Crystal & Space group & Theory & Remark & Relative energy E$_{rel}$ (reference: P312 ordering) [meV atom⁻¹] \\
\hline
IrCoPbO$_{6}$ & P-31m, No. 162 & mBEEF & doubtful: it includes the strain energy of another functional's geometry & 75.49 \\
RbCaSbBr6 & P-31m & DFT (LDA) & doubtful: it includes the strain energy of another functional's geometry & 57.91 \\
CsYMnCl$_{6}$ & P-31m, No. 162 & DFT (LDA) & doubtful: it includes the strain energy of another functional's geometry & 68.33 \\
SrRuFeO6 & P-31c & hybrid DFT (HSE06) & doubtful: it includes the strain energy of another functional's geometry & -0.515 \\